Simulation summary

HSE06 hybrid DFT gives ordered PdIn0.5Ga0.5 [P4/mmm] a bulk modulus K of 136 GPa.

DFT (PBEsol) predicts that intermetallic VWRhPd [Pmmm] has a bulk modulus K of 274 GPa.

rVV10 gives LaHAt2 [P63/mmc] a bulk modulus K of 26 GPa.

PET-MAD-S 1.6+D3(BJ) (machine-learned potential) predicts that ordered In0.5Ga0.5At3 [C2] has a bulk modulus K of 19 GPa.

MACE-MPA-0 (machine-learned potential) predicts that CsRbSn2O3 (cesium rubidium tin oxide) [C2] has a bulk modulus K of 16 GPa.

DFT (PBEsol) gives Rb4RhO4 (rubidium rhodium oxide) [C2/m] a bulk modulus K of 29 GPa.

HISS gives Sc2SnSb (scandium tin antimonide) [R-3m] a bulk modulus K of 68 GPa.

HSE12 gives potassium hexafluoroosmate(V) [R-3m] a bulk modulus K of 15 GPa.

PET-MAD-S 1.6 (machine-learned potential) gives Sr4Ir4CdInSi2 [I4mm] a bulk modulus K of 50 GPa.

DFT (PBEsol) gives CsMg2GaSe4 (cesium magnesium gallium selenide) [I-42m] a bulk modulus K of 36 GPa.

EAM (force field) predicts that intermetallic CoCu3 [R-3m] has a bulk modulus K of 134 GPa.

PET-MAD-S 1.6 (machine-learned potential) gives ZrV3In2C2 (zirconium vanadium indium carbide) [P3m1] a bulk modulus K of 130 GPa.

PET-OMat-S (machine-learned potential) predicts that Fe5CoTe6 [R-3] has a bulk modulus K of 34 GPa.

HSE06 hybrid DFT predicts that Y6AlGaN2 (yttrium aluminum gallium nitride) [Fm-3m] has a bulk modulus K of 94 GPa.

DFT (PBEsol) predicts that TiNbMoSi (titanium niobium molybdenum silicide) [P4mm] has a bulk modulus K of 193 GPa.

PET-OMat-S (machine-learned potential) predicts that ordered In0.75Ga0.25Sb [I-42m] has a bulk modulus K of 37 GPa.

DFT (PBEsol) gives Ca2Cd2SiGe [Imma] a bulk modulus K of 55 GPa.

HSE06 hybrid DFT gives Ca2CdSeO6 [R-3] a bulk modulus K of 132 GPa.

HISS predicts that intermetallic TaRuNiCu [Pmmm] has a bulk modulus K of 247 GPa.

DFT (PBEsol) gives intermetallic Sc2MnRu2Sn [P-3m1] a bulk modulus K of 147 GPa.

DFT (PBEsol) gives CuSn2GaO4 (copper tin gallium oxide) [C2/m] a bulk modulus K of 70 GPa.

DFT (PBEsol) gives intermetallic BaLaNi2Bi2 [P-3m1] a bulk modulus K of 62 GPa.

r2SCAN meta-GGA gives CaAg2GaGe (calcium silver gallium germanide) [I4mm] a bulk modulus K of 71 GPa.

DFT (PBEsol) gives B2 CoGa (pressurized to 6 GPa) a bulk modulus K of 230 GPa.

DFT (PBEsol) gives intermetallic Fe2Rh6AlGa3 [I4mm] a bulk modulus K of 218 GPa.

PET-OMAD-S (machine-learned potential) predicts that BaSr3Ga4Si4 (barium strontium gallium silicide) [P-6m2] has a bulk modulus K of 50 GPa.

PET-OMat-S (machine-learned potential) predicts that ZrWO4 (zirconium tungsten oxide) [Pc] has a bulk modulus K of 212 GPa.

DFT (PBEsol) predicts that Ta2W2Mo [C2/m] has a bulk modulus K of 268 GPa.

r2SCAN meta-GGA predicts that Ag2GaBTe4 [I-4] has a bulk modulus K of 53 GPa.

PET-OMAD-S (machine-learned potential) predicts that magnesium metastannate [R32] has a bulk modulus K of 154 GPa.

SevenNet-l3i5 (machine-learned potential) predicts that MgV2S4 (magnesium vanadium sulfide) [C2/m] has a bulk modulus K of 73 GPa.

DFT (PBEsol) gives Zr2Ta3Al [Cmmm] a bulk modulus K of 149 GPa.